| compound | space group | functional | result |
|---|---|---|---|
| orthorhombic La3SbN2 | Pmmn | r2SCAN+SOC | energy separation of the spin-split valence bands 0.00 meV; valence-band linear Rashba/Dresselhaus spin-splitting coefficient 0.00 eV Å; conduction-band spin splitting 0.00 meV; conduction-band spin-splitting constant α 0.00 eV Å |
| tetragonal ZnH2Cl2 | P4_2/mmc | r2SCAN+SOC | energy separation of the spin-split valence bands 0.00 meV; valence-band linear Rashba/Dresselhaus spin-splitting coefficient 0.00 eV Å; conduction-band spin splitting 0.00 meV; conduction-band spin-splitting constant α 0.00 eV Å |
| orthorhombic BaPdHfSe3 | Cmcm | r2SCAN+SOC | energy separation of the spin-split valence bands 0.00 meV; valence-band linear Rashba/Dresselhaus spin-splitting coefficient 0.00 eV Å; conduction-band spin splitting 0.00 meV; conduction-band spin-splitting constant α 0.00 eV Å |
| orthorhombic CsCl3 | Pnma | r2SCAN+SOC | energy separation of the spin-split valence bands 0.00 meV; valence-band linear Rashba/Dresselhaus spin-splitting coefficient 0.00 eV Å; conduction-band spin splitting 0.00 meV; conduction-band spin-splitting constant α 0.00 eV Å |
| monoclinic LiHCl2 | Cm | r2SCAN+SOC | energy separation of the spin-split valence bands 0.00 meV; valence-band linear Rashba/Dresselhaus spin-splitting coefficient 0.07 eV Å; conduction-band spin splitting 0.00 meV |
| tetragonal BaLaScO4 | I4mm | r2SCAN+SOC | energy separation of the spin-split valence bands 9 meV; conduction-band spin splitting 0.00 meV |
| tetragonal Y2Ti2O5Se2 | I4/mmm | r2SCAN+SOC | energy separation of the spin-split valence bands 0.00 meV; valence-band linear Rashba/Dresselhaus spin-splitting coefficient 0.00 eV Å; conduction-band spin splitting 0.00 meV; conduction-band spin-splitting constant α 0.00 eV Å |
| BiSb3Se6 | P21/m | r2SCAN+SOC | energy separation of the spin-split valence bands 0.00 meV; valence-band linear Rashba/Dresselhaus spin-splitting coefficient 0.00 eV Å; conduction-band spin splitting 0.00 meV; conduction-band spin-splitting constant α 0.00 eV Å |
| orthorhombic SrLa2H8 | Immm | r2SCAN+SOC | energy separation of the spin-split valence bands 0.00 meV; valence-band linear Rashba/Dresselhaus spin-splitting coefficient 0.00 eV Å; conduction-band spin splitting 0.00 meV; conduction-band spin-splitting constant α 0.00 eV Å |
| trigonal Sr3MgSb2O9 | P-3m1 | r2SCAN+SOC | energy separation of the spin-split valence bands 0.00 meV; valence-band linear Rashba/Dresselhaus spin-splitting coefficient 0.00 eV Å; conduction-band spin splitting 0.00 meV; conduction-band spin-splitting constant α 0.00 eV Å |
| cubic Ba4CeZr3O12 | Im-3m | r2SCAN+SOC | energy separation of the spin-split valence bands 0.00 meV; valence-band linear Rashba/Dresselhaus spin-splitting coefficient 0.00 eV Å; conduction-band spin splitting 0.00 meV; conduction-band spin-splitting constant α 0.00 eV Å |
| monoclinic CsLiZnCl4 | P2_1/m | r2SCAN+SOC | energy separation of the spin-split valence bands 0.00 meV; valence-band linear Rashba/Dresselhaus spin-splitting coefficient 0.00 eV Å; conduction-band spin splitting 0.00 meV; conduction-band spin-splitting constant α 0.00 eV Å |
| C8H8Cl4N4Zn | Cmcm | r2SCAN+SOC | energy separation of the spin-split valence bands 0.00 meV; valence-band linear Rashba/Dresselhaus spin-splitting coefficient 0.00 eV Å; conduction-band spin splitting 0.00 meV; conduction-band spin-splitting constant α 0.00 eV Å |
| tetragonal Cs2(UO2)2(SeO4)3 | P-42_1m | r2SCAN+SOC | energy separation of the spin-split valence bands 15 meV; conduction-band spin splitting 9 meV |
| TlAgThCl6 | P-31c | r2SCAN+SOC | energy separation of the spin-split valence bands 0.00 meV; valence-band linear Rashba/Dresselhaus spin-splitting coefficient 0.00 eV Å; conduction-band spin splitting 0.00 meV; conduction-band spin-splitting constant α 0.00 eV Å |
| monoclinic Na4Ru(NO2)6·H2O | C2/c | r2SCAN+SOC | energy separation of the spin-split valence bands 0.00 meV; valence-band linear Rashba/Dresselhaus spin-splitting coefficient 0.00 eV Å; conduction-band spin splitting 0.00 meV; conduction-band spin-splitting constant α 0.00 eV Å |
| monoclinic Sr2Al2SiO7 | P2_1 | r2SCAN+SOC | energy separation of the spin-split valence bands 12 meV; valence-band linear Rashba/Dresselhaus spin-splitting coefficient 0.07 eV Å; conduction-band spin splitting 0.00 meV |
| monoclinic NaTiO(AsO4) | P2_1/c | r2SCAN+SOC | energy separation of the spin-split valence bands 0.00 meV; valence-band linear Rashba/Dresselhaus spin-splitting coefficient 0.00 eV Å; conduction-band spin splitting 0.00 meV; conduction-band spin-splitting constant α 0.00 eV Å |
| KTeOF3 | P42/n | r2SCAN+SOC | energy separation of the spin-split valence bands 0.00 meV; valence-band linear Rashba/Dresselhaus spin-splitting coefficient 0.00 eV Å; conduction-band spin splitting 0.00 meV; conduction-band spin-splitting constant α 0.00 eV Å |
| rhombohedral RaSrBiI | R3m | r2SCAN+SOC | energy separation of the spin-split valence bands 0.00 meV; conduction-band spin splitting 2 meV; conduction-band spin-splitting constant α 0.15 eV Å |
| Tl3SeI | P63/mmc | r2SCAN+SOC | energy separation of the spin-split valence bands 0.00 meV; valence-band linear Rashba/Dresselhaus spin-splitting coefficient 0.00 eV Å; conduction-band spin splitting 0.00 meV; conduction-band spin-splitting constant α 0.00 eV Å |
| triclinic BaAu2SnSe3S | P1 | r2SCAN+SOC | energy separation of the spin-split valence bands 25 meV; valence-band linear Rashba/Dresselhaus spin-splitting coefficient 0.31 eV Å; conduction-band spin splitting 5 meV; conduction-band spin-splitting constant α 0.22 eV Å |
| tetragonal NaSbCl2F4 | P4_2/m | r2SCAN+SOC | energy separation of the spin-split valence bands 0.00 meV; valence-band linear Rashba/Dresselhaus spin-splitting coefficient 0.00 eV Å; conduction-band spin splitting 0.00 meV; conduction-band spin-splitting constant α 0.00 eV Å |
| Sr3MgSiN4 | Pnna | r2SCAN+SOC | energy separation of the spin-split valence bands 0.00 meV; valence-band linear Rashba/Dresselhaus spin-splitting coefficient 0.00 eV Å; conduction-band spin splitting 0.00 meV; conduction-band spin-splitting constant α 0.00 eV Å |
| rhombohedral Ba3As2S8 | R-3m | r2SCAN+SOC | energy separation of the spin-split valence bands 0.00 meV; valence-band linear Rashba/Dresselhaus spin-splitting coefficient 0.00 eV Å; conduction-band spin splitting 0.00 meV; conduction-band spin-splitting constant α 0.00 eV Å |
| spodumene (LiAlSi2O6) | - | r2SCAN+SOC | energy separation of the spin-split valence bands 0.00 meV; valence-band linear Rashba/Dresselhaus spin-splitting coefficient 0.00 eV Å; conduction-band spin splitting 0.00 meV; conduction-band spin-splitting constant α 0.00 eV Å |
| tetragonal Ag2ZrF6 | P4_2/mnm | r2SCAN+SOC | energy separation of the spin-split valence bands 0.00 meV; valence-band linear Rashba/Dresselhaus spin-splitting coefficient 0.00 eV Å; conduction-band spin splitting 0.00 meV; conduction-band spin-splitting constant α 0.00 eV Å |
| rhombohedral Na4MgF6 | R-3c | r2SCAN+SOC | energy separation of the spin-split valence bands 0.00 meV; valence-band linear Rashba/Dresselhaus spin-splitting coefficient 0.00 eV Å; conduction-band spin splitting 0.00 meV; conduction-band spin-splitting constant α 0.00 eV Å |
| monoclinic C16H14N2O | P2_1/m | r2SCAN+SOC | energy separation of the spin-split valence bands 0.00 meV; valence-band linear Rashba/Dresselhaus spin-splitting coefficient 0.00 eV Å; conduction-band spin splitting 0.00 meV; conduction-band spin-splitting constant α 0.00 eV Å |
| triclinic Te2O3F2 | P-1 | r2SCAN+SOC | energy separation of the spin-split valence bands 0.00 meV; valence-band linear Rashba/Dresselhaus spin-splitting coefficient 0.00 eV Å; conduction-band spin splitting 0.00 meV; conduction-band spin-splitting constant α 0.00 eV Å |
| monoclinic Pb2(SeO4)F2 | C2/c | r2SCAN+SOC | energy separation of the spin-split valence bands 0.00 meV; valence-band linear Rashba/Dresselhaus spin-splitting coefficient 0.00 eV Å; conduction-band spin splitting 0.00 meV; conduction-band spin-splitting constant α 0.00 eV Å |
| C2H18MgN2O12S2 | P-1 | r2SCAN+SOC | energy separation of the spin-split valence bands 0.00 meV; valence-band linear Rashba/Dresselhaus spin-splitting coefficient 0.00 eV Å; conduction-band spin splitting 0.00 meV; conduction-band spin-splitting constant α 0.00 eV Å |